Computed values

Task: estimate the r²SCAN+rVV10 result for the (021) surface of B2S3 [Cm] (remark: may be polar).
Answer: γ_surf 0.4 J m⁻²

Q: What does DFT (PBEsol) give for a N4 Sc1 Ti5(111) slab [P-1, triclinic]?
A: The γ_surf is 1.8 J m⁻².

Task: estimate the r²SCAN+rVV10 result for a Ga1 In1 Se3(0001) slab [P31c, trigonal] (remark: may be polar).
Answer: γ_surf 0.2 J m⁻²

Task: estimate the DFT-LDA result for a Co3 Ge1 Ni3 P2(21-31) slab [P-62m, hexagonal] (spin-unpolarized).
Answer: γ_surf 2.2 J m⁻²